Computed values

SnGeW<sub>2</sub>O<sub>10</sub> in Pm, no. 6
functional: DFT-PBE
formation energy: -1.73 eV/atom

Cd4SeS3 in P-43m
functional: DFT-PBE
formation energy: -0.63 eV/atom

titanium gallium oxide TiGa<sub>3</sub>O<sub>6</sub> in R3, no. 146
functional: DFT (r2SCAN)
remark: doubtful: it includes the strain energy of another functional's geometry
formation energy: -2.30 eV/atom

Ga<sub>3</sub>Al<sub>3</sub>Sb<sub>3</sub>BiAs<sub>2</sub> in Cm, no. 8
functional: DFT (LDA)
remark: doubtful: it includes the strain energy of another functional's geometry
formation energy: -0.16 eV/atom

Al<sub>6</sub>PSb<sub>2</sub>As<sub>3</sub> in Pm, no. 6
functional: DFT-PBEsol
formation energy: -0.31 eV/atom

ordered Na<sub>0.75</sub>Li<sub>0.25</sub>H in Pm-3m, no. 221
functional: DFT (r2SCAN)
formation energy: -0.29 eV/atom

GeSiCSn in P3m1, no. 156
functional: DFT-PBE
formation energy: 0.39 eV/atom

Ba3Sr3GaBiO2 in P-4m2
functional: PBE+D3(BJ)
remark: doubtful: it includes the strain energy of another functional's geometry
formation energy: -1.44 eV/atom

indium gold copper antimonide InAuCuSb in P3m1, no. 156
functional: DFT-PBEsol
remark: doubtful: it includes the strain energy of another functional's geometry
formation energy: -0.03 eV/atom

Ni2Ga3 in P-3m1
functional: DFT (r2SCAN)
remark: doubtful: it includes the strain energy of another functional's geometry
formation energy: -0.43 eV/atom

HfTaTiRuO<sub>8</sub> in P-1, no. 2
functional: DFT (r2SCAN)
formation energy: -2.89 eV/atom

tantalum titanium vanadium oxide Ta<sub>2</sub>TiVO<sub>8</sub> in Cm, no. 8
functional: DFT-PBE
remark: doubtful: it includes the strain energy of another functional's geometry
formation energy: -2.76 eV/atom